Computed values

Task: estimate the r2SCAN+U result for PtTi2O6 (platinum titanium oxide) in P42/mnm, No. 136.
Answer: volume 10.6 Å³/atom